Computed values

* PbFe₃Te₃ (P2₁/m): r2SCAN meta-GGA density 7.71 g cm⁻³, cohesive energy per atom 3.50 eV atom⁻¹, density of states at the Fermi energy 0.402 per eV per atom
* GeTa4Te4 (Ibam): DFT (PBE) density 7.94 g cm⁻³, cohesive energy per atom 5.47 eV atom⁻¹, density of states at the Fermi energy 0.11 per eV per atom
* BaMnO₂ (P2₁/m): r2SCAN+U density 5.31 g cm⁻³
* K₄(CO₃)(O₂) (P-1): DFT (PBEsol) density 2.25 g cm⁻³
* LuCoO3 perovskite (Pnma): r2SCAN+U density 9.41 g cm⁻³
* SrCaVO₄ (C2): r2SCAN+U density 4.56 g cm⁻³, signed distance to the hull of all other phases (positive above) 41 meV atom⁻¹
* Li₅NS (P-6m2): r2SCAN+rVV10 density 1.54 g cm⁻³, signed distance to the hull of all other phases (positive above) 89 meV atom⁻¹, cohesive energy per atom 3.10 eV atom⁻¹
* CsNaIn₂Te₄ (I422): r2SCAN+rVV10 density 5.25 g cm⁻³, signed distance to the hull of all other phases (positive above) 36 meV atom⁻¹, cohesive energy per atom 2.94 eV atom⁻¹
* TlPdF₃ (Pm-3m): r2SCAN meta-GGA density 7.68 g cm⁻³, signed distance to the hull of all other phases (positive above) -45 meV atom⁻¹, cohesive energy per atom 3.44 eV atom⁻¹; vs experiment: density 7.67 g/cm³ (perovskite, X-ray)
* WMo₂Se₆ (Cmcm): r2SCAN+D4 density 7.53 g cm⁻³, signed distance to the hull of all other phases (positive above) -2 meV atom⁻¹
* UBO4 (I41/amd): r2SCAN+U density 8.09 g cm⁻³, signed distance to the hull of all other phases (positive above) 66 meV atom⁻¹
* KI₃ (P-1): DFT (PBE) density 2.88 g cm⁻³, signed distance to the hull of all other phases (positive above) 1 meV atom⁻¹, cohesive energy per atom 1.96 eV atom⁻¹
* SrCoN (P4₂/mmc): r2SCAN meta-GGA density 5.26 g cm⁻³, signed distance to the hull of all other phases (positive above) -14 meV atom⁻¹, cohesive energy per atom 4.35 eV atom⁻¹, density of states at the Fermi energy 0.06 per eV per atom
* KSnP (R3m): r2SCAN+rVV10 density 3.59 g cm⁻³, signed distance to the hull of all other phases (positive above) 8 meV atom⁻¹, cohesive energy per atom 3.10 eV atom⁻¹
* Li₁₇Sr₂ (R-3m): r2SCAN meta-GGA density 1.02 g cm⁻³, signed distance to the hull of all other phases (positive above) 5 meV atom⁻¹, cohesive energy per atom 1.60 eV atom⁻¹, density of states at the Fermi energy 0.55 per eV per atom
* H₅P₃O₁₀ (Cm), no spin: r2SCAN+rVV10 density 2.44 g cm⁻³, cohesive energy per atom 4.59 eV atom⁻¹